Calculated properties

amorphous HfO2 bearing 6.7 OH per nm², with adsorbed XeF2, coverage 0.84 per nm², reacted: split into Xe (unbound) and 2 × F (on Hf), 2 Xe-F bonds opened
functional: ωB97M-V//r2SCAN+rVV10
remark: not checked against measurements; one small patch, and a learned potential made the glass; other products may be lower
reactive adsorption energy from the gas (negative if exothermic): -3.33 eV

SiH4 adsorbed on the clean NiSi(010) surface, indexed in the Pnma setting with b shortest, coverage 0.89 per nm², reacted: split into SiH3 (on Ni and Si) and H (on Si), 1 Si-H bond opened
functional: vdW-DF2
remark: not checked against measurements; the thin slab distorts; the surface is metastable, as it has a lower form; other products may be lower
reactive adsorption energy from the gas (negative if exothermic): -0.86 eV

H2Se adsorbed on bare Mo(110), coverage 0.89 per nm², reacted: split into Se (on Mo) and 2 × H (on Mo), 2 Se-H bonds opened
functional: RPBE
remark: the same calculation in r2SCAN+rVV10 missed its lab check; other products may be lower
reactive adsorption energy from the gas (negative if exothermic): -4.14 eV

SiMeCl3 adsorbed on bare TiN(100), coverage 0.86 per nm², reacted: split into SiCH3Cl2 (on Ti) and Cl (on Ti), 1 Si-Cl bond opened
functional: rev-vdW-DF2
remark: the same calculation in r2SCAN+rVV10 missed its lab check; other products may be lower
reactive adsorption energy from the gas (negative if exothermic): -2.11 eV

Hf(NMe2)4 adsorbed on Si0.5Ge0.5(100), with OH on each dimer's Si and H on its Ge, on alternate sides of the row, coverage 0.82 per nm², reacted: HfC8H25N4 (with H from the surface, on O)
functional: ωB97M-V//r2SCAN+rVV10
remark: not checked against measurements; one random arrangement of the alloy; other products may be lower
reactive adsorption energy from the gas (negative if exothermic): -2.61 eV

SiHMe3 adsorbed on bare β-Ga2O3(010), coverage 0.73 per nm², reacted: split into SiC3H9 (on O) and H (on Ga), 1 Si-H bond opened
functional: ωB97M-V//r2SCAN+rVV10
remark: not checked against measurements; the surface is metastable, as it has a lower form; other products may be lower
reactive adsorption energy from the gas (negative if exothermic): -3.15 eV

adsorbed HCHO on alpha-quartz SiO2(0001), 9.7 geminal SiOH/nm², coverage 0.70 per nm², reacted: CH3O2 (with OH from the surface, on Si)
functional: HSE06-D3//r2SCAN+rVV10
remark: the same calculation in r2SCAN+rVV10 missed its lab check; other products may be lower
reactive adsorption energy from the gas (negative if exothermic): -0.83 eV

Br2/Si(100) adsorption system, bare p(2×2) substrate with buckled dimers, coverage 0.85 per nm², reacted: split into 2 × Br (on Si), 1 Br-Br bond opened
functional: HSE06-D3//r2SCAN+rVV10
remark: the same calculation in r2SCAN+rVV10 missed its lab check
reactive adsorption energy from the gas (negative if exothermic): -4.96 eV